At the r²SCAN level, an O atom (bonded to 1 Ga and 3 Zn; 3.15 Å from the defect) at interstitial H (charge -1; as a hydroxyl; nearest metals Ga at 2.5 Å, In at 2.8 Å, Zn at 2.8 Å, Zn at 3.2 Å and Ga at 3.3 Å) in amorphous In-Ga-Zn oxide (In:Ga:Zn = 3:1:2) (remark: such values missed their lab check; a learned potential made the glass; it may ionize in a larger cell; metals trap two of the electrons, and in HSE06 such forms are almost never as stable as charge +1) shows a quadrupole coupling C_Q of ¹⁷O of -1.18 MHz and a field-gradient asymmetry η of 0.89.
According to HSE06 on r2SCAN geometries, an O atom (bonded to 1 In and 3 Zn; 3.98 Å from the defect) at interstitial H (charge +1; as a hydroxyl; nearest metals Zn at 2.4 Å, Zn at 2.4 Å, In at 2.7 Å, In at 2.7 Å and In at 2.7 Å) in low-density amorphous InGaZnO₄ (5.24 g/cm³) (remark: such values missed their lab check; a learned potential made the glass) has a quadrupole coupling C_Q of ¹⁷O of 1.78 MHz.
According to r2SCAN with semicore states, an O atom (bonded to 3 Ga at 1.83 to 2.04 Å) in amorphous Ga₂O₃ (defect-free, quenched sample 3) (remark: such values missed their lab check; a learned potential made the glass) has a quadrupole coupling C_Q of ¹⁷O of 5.97 MHz.
At the LAK on r2SCAN geometries level, an O atom (bonded to 2 Ga and 1 Zn; to 2 Ga and 2 Zn without the defect; 2.34 Å from the defect) at an O vacancy holding two H (charge 0; as two H on metals; the missing O was bonded to 1 Ga and 3 Zn; nearest metals Zn at 1.6 Å, Ga at 1.9 Å, Zn at 1.9 Å, Zn at 3.0 Å and Zn at 3.2 Å) in amorphous Ga-Zn oxide (Ga:Zn = 1:2) (remark: such values missed their lab check; a learned potential made the glass; the sign means little, as η is near 1) shows a quadrupole coupling C_Q of ¹⁷O of 4.77 MHz.
According to HSE06 on r2SCAN geometries, an O atom (bonded to 2 In and 1 Ga; 3.51 Å from the defect) at an O vacancy (charge +2; the missing O was bonded to 1 In and 2 Ga; nearest metals Ga at 1.8 Å, Ga at 2.2 Å, In at 2.7 Å, Ga at 3.5 Å and Ga at 3.5 Å) in amorphous oxide of In and Ga in the atomic ratio 1:2 (remark: such values missed their lab check; a learned potential made the glass; includes a lasting rearrangement of the glass) has a quadrupole coupling C_Q of ¹⁷O of 5.18 MHz.
At the LAK on r2SCAN geometries level, an O atom (bonded to 1 In, 1 Ga and 2 Zn; to 1 In, 1 Ga and 1 Zn without the defect; 3.56 Å from the defect) at interstitial H (charge -1; as a hydroxyl; nearest metals Zn at 2.4 Å, Zn at 2.5 Å, Zn at 2.6 Å, In at 2.8 Å and Zn at 3.1 Å) in amorphous 1:1:2 indium-gallium-zinc oxide (remark: such values missed their lab check; a learned potential made the glass; it may ionize in a larger cell; metals trap two of the electrons, and in HSE06 such forms are almost never as stable as charge +1) shows a quadrupole coupling C_Q of ¹⁷O of 1.53 MHz.
At the HSE06 on r2SCAN geometries level, an O atom (bonded to 4 Zn; 2.88 Å from the defect) at an O vacancy holding two H (charge 0; as two H on metals; the missing O was bonded to 1 In, 1 Ga and 2 Zn; nearest metals Ga at 1.8 Å, Zn at 1.8 Å, Zn at 2.5 Å, In at 2.9 Å and Zn at 3.5 Å) in amorphous 1:3:6 indium-gallium-zinc oxide (remark: such values missed their lab check; a learned potential made the glass; includes a lasting rearrangement of the glass) shows a quadrupole coupling C_Q of ¹⁷O of 1.56 MHz.
At the LAK on r2SCAN geometries level, an O atom (bonded to 1 In, 1 Ga and 1 Zn; 3.37 Å from the defect) at interstitial H (charge -1; as H on metal; nearest metals In at 1.8 Å, In at 2.1 Å, Ga at 2.9 Å, In at 3.0 Å and Ga at 3.4 Å) in amorphous 2:3:1 indium-gallium-zinc oxide (remark: such values missed their lab check; a learned potential made the glass; usually not the lowest form at this charge) shows a quadrupole coupling C_Q of ¹⁷O of 5.02 MHz.
According to r²SCAN, an O atom (bonded to 1 In and 2 Ga; 2.75 Å from the defect) at an O vacancy (charge +2; the missing O was bonded to 1 In and 2 Ga; nearest metals Ga at 2.3 Å, Ga at 2.4 Å, In at 2.4 Å, Ga at 3.1 Å and Ga at 3.1 Å) in amorphous oxide of In and Ga in the atomic ratio 2:1 (remark: such values missed their lab check; a learned potential made the glass; the structure isn't a minimum in HSE06; includes a lasting rearrangement of the glass) has a quadrupole coupling C_Q of ¹⁷O of 6.14 MHz and a field-gradient asymmetry η of 0.56.
According to HSE06 on r2SCAN geometries, an O atom (bonded to 2 In and 2 Zn at 1.98 to 2.18 Å) in amorphous 2:2:1 indium-gallium-zinc oxide (defect-free, quenched sample 8) (remark: such values missed their lab check; a learned potential made the glass) has a quadrupole coupling C_Q of ¹⁷O of 3.29 MHz.
According to HSE06 on r2SCAN geometries, an O atom (bonded to 1 In and 2 Ga; 2.66 Å from the defect) at interstitial H (charge +1; as a hydroxyl; nearest metals Ga at 2.4 Å, Ga at 2.5 Å, Ga at 2.5 Å, Ga at 2.7 Å and In at 3.2 Å) in amorphous 1:3:2 indium-gallium-zinc oxide (remark: such values missed their lab check; a learned potential made the glass) has a quadrupole coupling C_Q of ¹⁷O of 5.60 MHz.
According to LAK on r2SCAN geometries, an O atom (bonded to 3 In and 1 Zn; 3.70 Å from the defect) at interstitial H (charge +1; as a hydroxyl; nearest metals In at 2.6 Å, In at 2.6 Å, In at 2.7 Å, In at 2.8 Å and In at 2.8 Å) in amorphous oxide of In and Zn in the atomic ratio 1:1 (remark: such values missed their lab check; a learned potential made the glass; includes a lasting rearrangement of the glass) has a quadrupole coupling C_Q of ¹⁷O of 1.55 MHz.
At the LAK on r2SCAN geometries level, an O atom (bonded to 2 In and 1 Ga; 3.20 Å from the defect) at interstitial H (charge +1; as a hydroxyl; nearest metals Ga at 2.4 Å, Zn at 2.5 Å, Zn at 2.6 Å, Zn at 3.1 Å and Ga at 3.2 Å) in amorphous 5:1:3 indium-gallium-zinc oxide (remark: such values missed their lab check; a learned potential made the glass; includes a lasting rearrangement of the glass) shows a quadrupole coupling C_Q of ¹⁷O of 4.20 MHz.
At the HSE06 on r2SCAN geometries level, an O atom (bonded to 3 In; 3.14 Å from the defect) at an O vacancy holding one H (charge -1; as H on metal; the missing O was bonded to 1 In, 1 Ga and 2 Zn; nearest metals Zn at 1.6 Å, In at 2.0 Å, In at 2.2 Å, Zn at 2.3 Å and Ga at 3.0 Å) in amorphous In-Ga-Zn oxide (In:Ga:Zn = 4:2:3) (remark: such values missed their lab check; a learned potential made the glass; it may ionize in a larger cell; metals trap two of the electrons, and in HSE06 such forms are almost never as stable as charge +1) shows a quadrupole coupling C_Q of ¹⁷O of 6.14 MHz.
At the HSE06 on r2SCAN geometries level, an O atom (bonded to 3 In and 1 Zn; 3.56 Å from the defect) at an O vacancy holding two H (charge +2; as one H on metal and a hydroxyl; the missing O was bonded to 1 In and 3 Zn; nearest metals Zn at 1.9 Å, Zn at 1.9 Å, In at 2.4 Å, Zn at 2.5 Å and Zn at 3.0 Å) in amorphous oxide of In and Zn in the atomic ratio 1:3 (remark: such values missed their lab check; a learned potential made the glass) shows a quadrupole coupling C_Q of ¹⁷O of -1.04 MHz.
According to LAK on r2SCAN geometries, an O atom (bonded to 2 In and 1 Ga; 3.99 Å from the defect) at an O vacancy (charge 0; the missing O was bonded to 1 In and 2 Ga; nearest metals In at 1.6 Å, Ga at 1.7 Å, Ga at 2.9 Å, In at 3.1 Å and Zn at 3.4 Å) in amorphous 1:2:1 indium-gallium-zinc oxide (remark: such values missed their lab check; a learned potential made the glass; includes a lasting rearrangement of the glass; the sign means little, as η is near 1) has a quadrupole coupling C_Q of ¹⁷O of 4.84 MHz.